DFT results

Calculations on a (100)-oriented film of BaCuGe₃ (about 9 Å thick (on the ordered crystal's own axes), with Pt for the outermost Cu) with optPBE-vdW yield an E_vac − EF of 3.89 eV.